Formula  Symmetry  Case  Theory  Remark  Result
one Cr atom on defect-free freestanding single-layer 1T-PtSe₂  -  at the transition state for passing through  r²SCAN+rVV10  -  energy penalty for distorting the sheet 4.54 eV
amorphous InGaZnO4 (cooled at 3 K/ps)  -  Ga atom (with a share of the trapped electrons; neighbours O at 1.84, 1.86 and 1.92 Å; nearest metal In at 2.63 Å; 1.71 Å from the defect) at an O vacancy holding one H (charge -1; as H on metal; the missing O was bonded to 2 In, 1 Ga and 1 Zn; nearest metals Zn at 1.7 Å, Ga at 1.7 Å, In at 2.0 Å, In at 2.3 Å and Zn at 3.2 Å)  r²SCAN  such values missed their lab check; a learned potential made the glass; it may ionize in a larger cell; metals trap two of the electrons, and in HSE06 such forms are almost never as stable as charge +1  ⁷¹Ga quadrupolar coupling constant C_Q 13.6 MHz; electric field gradient asymmetry parameter 0.43
SiH₂(OSiH₃)–OSiH₃ + F⁻ reaction in water (Si–O cleavage, cluster model of HSQ)  -  3 further explicit waters, etchant at 1 mol/L, associative path  ωB97M-V/SMD//B3LYP-D4  this method missed its lab check; the change with temperature is unreliable; rough, as its top isn't a saddle  Gibbs free energy barrier at 80 °C (largest rise from the reactants or any preceding minimum) 127.6 kJ mol⁻¹; log10 of the reaction rate per bond in 1/s from the Eyring equation at 80 °C with 1 M etchant -6.0
SiHCl₃(a) → SiHCl₂(a) + Cl(a) on the Si-terminated (110) face of Mo₅Si₃  -  -  optB88-vdW//rev-vdW-DF2  not checked against measurements  reaction energy E_rxn, non-interacting separate adsorbates -1.91 eV
SiClI₂(a) → SiClI(a) + I(a) on the Si-terminated (10-12) face of TaSi₂  -  -  harmonic transition-state theory on optB88-vdW//rev-vdW-DF2  the same calculation in rev-vdW-DF2 missed its lab check on barriers; the surface itself rearranges  log10 of the reverse rate constant in s⁻¹ at 300 °C, per site at unit coverages 8.9
H_i close to the Si(001)–Si₃N₄ boundary  -  2.1 Å into the Si from interface 1, bonded to 1 Si at charge +1, bonded to 1 Si at charge -1  HSE06  one site in one model  spin-only total magnetic moment of the supercell, charge state 0 1 μB; d_min of the H atom (bond to Si, q = 0) 1.53 Å; IAO charge of the H atom, charge state 0 -0.08 e; largest Hirshfeld atomic magnetic moment, on Si, in charge state 0 0.43 μB
wurtzite GaN with B on 16.7% of the cation sites  -  (0001) film at +1% biaxial strain, one quasi-random Ga40B8N48 cell, single domain  r²SCAN  not checked against measurements; linear only in small strains  elastic stiffness coefficient c11 (Voigt notation) 376 GPa; elastic stiffness coefficient c12 (Voigt notation) 124 GPa; elastic stiffness coefficient c13 (Voigt notation) 95 GPa; elastic stiffness coefficient c33 (Voigt notation) 371 GPa; elastic stiffness coefficient c44 (Voigt notation) 109 GPa
gas-phase dissociation OPh⁺ → Ph + O⁺  -  parent molecule: phenoxyl radical  ωB97M-V//ωB97X-D3(BJ)  not checked against measurements; unsure, as CCSD(T) disagrees  fragmentation energy at 0 K 10.73 eV
Pt  Fm-3m  free-standing 0.45 nm thick (111) film, 2 atomic layers, 300 K, current along [1-21]  PBEsol + non-self-consistent spin-orbit coupling  not checked against measurements  G_ball/W (ΔEF = -0.2 eV) 9.70 G₀/nm; G_ball/W (ΔEF = -0.1 eV) 9.71 G₀/nm; G_ball/W (ΔEF = +0.1 eV) 9.46 G₀/nm; G_ball/W (ΔEF = +0.2 eV) 8.36 G₀/nm
CH adlayer on Si-terminated NbSi₂(10-12)  -  1.53 nm² cell  rev-vdW-DF2  -  work function at a coverage of 5.9 per nm² 4.24 eV; mean Bader charge per adsorbate at 5.9 per nm² -1.60 e
amorphous phase of In-Ga-Zn-O with 3:1:2 cation stoichiometry  -  O atom (neighbours Zn at 1.88 Å (which has 4 O), Zn at 2.14 Å (4 O), In at 2.16 Å (6 O), In at 2.23 Å (5 O); 2.4 Å from the defect) at interstitial H (charge -1; as H on metal; nearest metals Zn at 1.8 Å, In at 1.9 Å, In at 2.8 Å, Zn at 3.1 Å and Ga at 3.3 Å)  HSE06 on r²SCAN geometries  such values missed their lab check; a learned potential made the glass; usually not the lowest form at this charge  C_Q(¹⁷O) 2.70 MHz; electric field gradient asymmetry parameter 0.45
reaction NH3* + Cl* → NH2* + HCl* on Mo/Si-terminated tetragonal MoSi2(110)  -  -  r²SCAN+rVV10//rev-vdW-DF2  not checked against measurements  reaction energy E_rxn, non-interacting separate adsorbates 1.28 eV
the gas-phase dissociative ionization e⁻ + Sc(NH2)2 → Sc(NH2) + NH2⁺ + 2 e⁻  -  -  CCSD(T)//ωB97X-D3(BJ)  not checked against measurements; spin-contaminated  thermochemical threshold Eth(0 K) 14.97 eV
amorphous Si2N2O with 1.7 NH2, 3.4 OH and 3.4 NH per nm²  -  etch step (*NH)2(*O)SiF + HF(g) → (*NH)2SiF2 + *OH (HF breaking the Si-O back bond), at the Si that starts bonded to F at 1.59, O at 1.64, N at 1.69 and N at 1.71 Å, whose 1.64 Å bond breaks, 1.18 nm² cell  transition-state theory on RPBE//r²SCAN+rVV10  r2SCAN+rVV10 missed its lab check on barriers; its edge-sharing tetrahedra may be unusually reactive; one patch of a glass that a learned potential made; one site of one small amorphous model; the surface is metastable, as it has a lower form  log10 of the elementary-step rate per free surface site in s⁻¹ from the gas at p = 1 Torr and T = 25 °C -20.8; log10 of the elementary-step rate per free surface site in s⁻¹ from the gas at p = 1 Torr and T = 250 °C -10.8; log10 of the elementary-step rate per free surface site in s⁻¹ from the gas at p = 1 Torr and T = 600 °C -5.4
platinum dialuminide  Fm-3m  fluorite-type structure, in tension along [110], other stresses relaxed  r²SCAN  -  transverse strain along [001] at 15% tensile strain -3.5 %; transverse strain along [001] at 17.5% tensile strain -3.7 %
O_i in a-Ga-Zn-O (Ga:Zn = 5:1)  -  at a site where it rests at charge 0 as a peroxide ion, with O bonded to Ga at 1.88 Å, Zn at 2.33 Å, and O bonded to Ga at 1.96 Å, Zn at 2.05 Å, Fermi level at the conduction band minimum, against ½O2  HISS  a learned potential made the glass; not checked against measurements, and a related check on crystals missed; one site in one model  formation energy in charge state 0 1.48 eV; formation energy in charge state -2 -2.16 eV
layer of atomic F on the Cu(111) surface  -  9.9 F atoms/nm²  BEEF-vdW on rescaled rev-vdW-DF2 geometries  the same calculation in rev-vdW-DF2 missed its lab check on pure metals  mean adsorption energy per F atom (F taken from gaseous HF minus ½ H2, negative if exothermic) -0.06 eV
zirconium  P6₃/mmc  hydrogen diffusing interstitially, no tunneling, in the slowest direction, nearly isotropic  r²SCAN + harmonic transition-state theory  this method missed its lab check on activation energies  log10 diffusivity (m²/s, T = 100 °C) -12.5; log10 diffusivity (m²/s, T = 400 °C) -9.7; log10 diffusivity (m²/s, T = 800 °C) -8.4; activation energy for diffusion from the Arrhenius slope at 400 °C 0.46 eV; log₁₀[D₀/(m² s⁻¹)] at 400 °C -6.3
As-substituted 2H-WSe₂ (P63/mmc, 1.56% of Se replaced, N_As = 5.0×10²⁰ cm⁻³)  -  bulk layered crystal, periodic array of neutral dopants, at the undoped r2SCAN+rVV10 lattice, no spin-orbit coupling  LAK on r²SCAN+rVV10 geometries  not checked against measurements; the sampled k-points may miss some valleys  E_VBM − EF 0.236 eV; depth of EF below the CB edge 1.396 eV
clean Si(100)-p(2×2) buckled-dimer surface after addition of 8.5 F atoms per nm²  -  recoil ejection of F from the surface, kick along the outward normal to the F atom, which has 1 F-Si bond to the surface and is outermost, 1.18 nm² cell at 0 K, one trajectory after a recoil of 6.833 eV  r²SCAN molecular dynamics  -  displacement of F along the outward surface normal after 6.78 fs 0.53 Å; displacement of F along the outward surface normal after 15.08 fs 1.06 Å; displacement of F along the outward surface normal after 25.89 fs 1.59 Å; displacement of F along the outward surface normal after 37.49 fs 2.02 Å; displacement of F along the outward surface normal after 54.84 fs 2.54 Å; displacement of F along the outward surface normal after 74.4 fs 3.04 Å
(101) surface of α-cristobalite SiO₂ with a single-silanol density of 4.9 nm⁻²  -  N atom (in C4H13MoN2; bonded to 2 C and Mo; N-C 1.45 to 1.46 Å, N-Mo 1.89 Å) of the adsorbed product of the step O-Mo(NMe2)3* → O-MoH(NMe2)2* + MeN=CH2 (earlier: Mo(NMe2)4 binds at O-H and loses NMe2 as HNMe2), coverage 0.61 per nm²  PBEsol ΔSCF on r²SCAN+rVV10 geometries  its lab check passed, but had no case like this; not fully relaxed in its magnetic state; the product may have lower forms  EB(N 1s) (adsorbate-free surface E_vac = 0, calibrated to one experimental line) 404.74 eV
gaseous IrCl(CO)2  -  name: dicarbonylchloroiridium  binary-encounter-Bethe (BEB) theory on Hartree-Fock orbitals with an ωB97M-V threshold  not checked against measurements; Hartree-Fock's electronic state may differ from DFT's  electron-impact ionization rate constant (Maxwellian EEDF, Te = 2 eV) 2.7e-16 m³/s; electron-impact ionization rate constant (Maxwellian EEDF, Te = 3 eV) 2.3e-15 m³/s; electron-impact ionization rate constant (Maxwellian EEDF, Te = 5 eV) 1.5e-14 m³/s; electron-impact ionization rate constant (Maxwellian EEDF, Te = 10 eV) 8.2e-14 m³/s
Ta(HI)NI adsorbed on the N termination of epsilon-TaN(10-11)  -  -  r²SCAN+rVV10//rev-vdW-DF2  the same calculation in rev-vdW-DF2 missed its lab check; some starts fell apart, so it may be short-lived  formation energy relative to Ta(s), HI(g), NH₃(g) and H₂(g) -4.17 eV
wurtzite ZnO  P63mc  Li on Zn's site next to a vacancy of Zn, in its lowest form at each charge  HSE06  not checked against measurements  (-1/-2) defect level above the top of the valence band 1.11 eV; rate of change with pressure of ET − EV for the (-1/-2) level -6 meV/GPa; pressure coefficient of the depth of the (-1/-2) charge transition level below the conduction band edge 22 meV/GPa